DFT results

At the r²SCAN level, the (101) surface of CuMg2InS4 [I-42m] shows a surface formation energy of 0.7 J m-2.